Calculated properties

| crystal | space group | system | theory | remark | result |
|---|---|---|---|---|---|
| a-La2O3 | - | reaction La-O + NH3 → La-NH2 + H-O of one molecule with one La-O bond, at one 2.34 Å bond picked as typical, with the attacked La bonded to 7 O, and the leaving O to 4 La at angles of 96°, 102° and 102° to the bond | r2SCAN+rVV10 | this method missed its lab check on reaction energies; a learned potential made the glass; other bonds change too; the search is unsure in glasses with a metal; the attacked bond doesn't fully break | reaction energy (from the free gas and the empty glass, negative if favourable) 0.04 eV |
| rhodium interstitial in amorphous Sc2O3 | - | charge -1, mean over cells' lowest sites | r2SCAN | a learned potential made the glass | Bader charge of Rh -0.34 e; net spin moment 0.0 μB |
| a-InZnO (In:Zn = 1:5) | - | O atom (bonded to 1 In and 3 Zn; 3.01 Å from the defect) at interstitial H (charge +1; as a hydroxyl; nearest metals Zn at 2.2 Å, Zn at 2.4 Å, Zn at 2.6 Å, Zn at 2.7 Å and In at 2.8 Å) | HSE06 on r2SCAN geometries | such values missed their lab check; a learned potential made the glass | quadrupole coupling C_Q of ¹⁷O -1.58 MHz |
| diamond cubic Si | Fd-3m | Zn on Si's site next to interstitial O, net spin 0 μB at charge 0 and 1 μB at charge -1, in a metastable form at charge 0 | HSE06 | such energies were too low in their lab check | vertical emission energy if radiative (electron capture at charge 0) 0.06 eV; vertical photoionization energy (electron release from charge -1) 0.74 eV; vertical emission energy if radiative (hole capture at charge -1) 0.40 eV; vertical photoionization energy (hole release from charge 0) 1.08 eV |
| Cd (single atom) / free-standing pristine 1L GaS | - | - | rev-vdW-DF2 on r2SCAN+rVV10 geometries | not checked against measurements | barrier to pass through the sheet from where it lands 3.16 eV |
| a-InZnO (In:Zn = 1:1) | - | Zn atom (neighbours O at 1.97, 1.99, 2.01 and 2.13 Å; nearest metal Zn at 2.85 Å; 2.23 Å from the defect) at interstitial H (charge +1; as a hydroxyl; nearest metals Zn at 2.2 Å, In at 2.6 Å, In at 2.7 Å, In at 2.7 Å and In at 2.9 Å) | LAK ΔSCF on r2SCAN geometries | not checked against measurements; a learned potential made the glass; without the cell's charged background, about 0.2 eV higher per unit of positive charge | core-level Zn 2p binding-energy shift (relative to its element's mean in the defect-free film) 0.38 eV |
| gaseous CF3CHF | - | name: 1,2,2,2-tetrafluoroethyl radical | binary-encounter-Bethe (BEB) theory on G0W0 levels//ωB97X-D3(BJ) | this method missed its lab check | peak total electron-impact ionization cross section 8.13 Å² |
| fluorine-passivated β-Ga2O3(010) with 11.6 fluorine atoms per nm² | - | ligand transfer F* + Htfac → tfac* + HF (tfac = trifluoroacetylacetonate), which hands tfac to a top Ga atom (originally bonded to 3 F and 2 O), 1.37 nm² cell | r2SCAN+rVV10 | not checked against measurements; the surface is metastable, as it has a lower form | adsorption energy before reaction (negative if bound) -1.81 eV; reaction energy (from the separated reactants to the separated products) -0.72 eV; reaction energy (from the separated reactants to the separated products, in the surface's lowest form found) -0.88 eV |
| GaP | - | Tc-for-Ga substitution, charge -1, spin 1/2, about C3v symmetry, nucleus: P with 1 Tc at 2.33 Å and 3 Ga at 2.34 Å, 2.33 Å from the atom with the most spin | PBEsol on HSE06 geometries | the isotropic part lacks core polarization; in a test radical the isotropic part was over 25% off the all-electron value | isotropic ³¹P hyperfine coupling a 35.3 MHz; axial ³¹P hyperfine coupling b (A∥ = a + 2b) 18.3 MHz |
| Si on Ga's site with added H near the interface of Si3N4 on the polar faces of Al0.25Ga0.75N | - | 3.2 Å into the Al0.25Ga0.75N from interface 1, the metal face, (0001), of Al0.25Ga0.75N against Si3N4 | r2SCAN | one site in one model; not checked against measurements | binding energy (positive if bound) relative to interstitial H 5.8 Å into the Al0.25Ga0.75N (Fermi level at the CBM of Al0.25Ga0.75N) 0.45 eV |
| rhenium interstitial in amorphous W2N | - | relaxed from the largest voids, mean over sites | PBEsol on r2SCAN geometries | the same calculation in r2SCAN missed its lab check; a learned potential made the glass; an estimate, as the glass settled further at some sites; the glass settled further at some sites; single hops understate the barrier to diffusion | solution energy at the easiest hop's saddle (against bulk Re) 2.61 eV |
| B-Nb2O5 | - | W_i center | DD-RSH-CAM | a lower state may be missing; an unsure finite-size correction; the guest may have taken a host atom's site; this method missed its lab check on levels | emission width at 300 K (hole capture at charge +5) 0.83 eV |